Calculated properties

optB88-vdW run on Sn2Ge2S3Se5 (P3m1), neutral Sn-on-Ge antisite (next to 6 Se), 36-atom cell, from the pure elements finished: formation energy = -0.61 eV
r²SCAN run on K₄O₄Th (#12), (010) facet, 3.7 Å film finished: electron affinity = 0.99 eV
r²SCAN run on Ba₂MgSr₈ (#12), (110) facet, 12.1 Å film finished: mean nearest-neighbour distance = 3.828 Å, film thickness (nucleus to nucleus) = 12.11 Å, shortest nearest-neighbor distance = 3.536 Å
r²SCAN run on BRh₃Sn (#127), (101) facet, 10.2 Å film finished: DOS near EF (about ±0.2 eV) = 0.464 states/eV per atom
GGA-PBEsol run on MnCo4 (I4/m), (101) surface, 8.7 Å film finished: DOS near EF (about ±0.2 eV) = 1.539 states/eV per atom, spin polarisation near the Fermi level = -11.50 %, maximum local spin moment = 2.572 μB
r²SCAN run on AsCa₂NZn (#11), (010) facet, 3.8 Å film finished: γ_surf = 0.94 J m-2
r2SCAN+SOC run on IrN₂Sr₂ (#139), (001) facet, 12.4 Å film finished: DOS near EF (about ±0.2 eV) = 0.735 states/eV per atom
PET-OMat-S (machine-learned potential) run on Ca2Ga2O5 (Ima2), P substituting for Ga (6-fold site), 1 in 8 finished: substitutional energy = 2.17 eV
EAM (force field) run on Mo₃Ti (#11), (010) facet, 6.6 Å film finished: γ_surf = 1.95 J m-2
r²SCAN run on Si2Te3, neutral Si-on-Te antisite in a sheet, 30-atom cell finished: workfunction = 4.65 eV
r²SCAN run on Rh₃W₂Zn (#123), neutral Zn_Rh (next to 4 Rh, 4 W and 4 Zn), 24-atom cell, from the pure elements finished: formation energy = 0.81 eV
DFT-LDA run on chalcopyrite CuGaS2 (I-42d), Ge substituting for S, 1 in 16 (remark: doubtful: it includes the strain energy of another functional's geometry) finished: substitutional energy = 2.73 eV
HSE run on N₆Zn (#5) finished: cell length a = 11.16 Å, lattice constant b = 5.780 Å, unit-cell parameter c = 7.284 Å
mBEEF run on Bi₂Ti, (101)-cut slab, about 9 Å thick, with Pb for the outermost Bi finished: DOS near EF (about ±0.2 eV) = 0.753 states/eV per atom
GGA-PBEsol run on Hf5ScRu4Ni2 (I4/mmm) finished: density = 12.53 g/cc, mean nearest-neighbour distance = 2.748 Å, cell length a = 4.509 Å, unit-cell parameter c = 19.02 Å, average distance between Sc and its 8 nearest neighbours = 2.781 Å, average distance between Hf and its 8 nearest neighbours = 2.751 Å
HISS+SOC run on CsTeTl (#156), (112̄0) facet, 9.9 Å film finished: calculated minimum direct band gap = 1.895 eV